Calculated properties

According to LAK on r2SCAN geometries, an O atom (bonded to 1 In, 2 Ga and 1 Zn; 2.65 Å from the defect) at an O vacancy (charge 0; the missing O was bonded to 2 In and 2 Zn; nearest metals Zn at 1.5 Å, Zn at 1.9 Å, In at 1.9 Å, In at 2.4 Å and Ga at 3.5 Å) in melt-quenched amorphous InGaZnO<sub>4</sub> (quench rate 270 K/ps) (remark: such values missed their lab check; a learned potential made the glass) has a quadrupole coupling C_Q of ¹⁷O of 2.21 MHz.